1. K3SeF (Pm-3m): PBEsol effective mass of electrons 0.29 m_0
2. Be2Zn3SSe4 (R3m): r2SCAN effective mass of electrons 0.18 m_0
3. YBr3 (R-3): HLE17 (remark: doubtful) effective mass of electrons 3.39 m_0
4. TlNiAlF6 (P312), +1.2% biaxial strain in the (0001) plane: HSE06 effective mass of electrons 4.43 m_0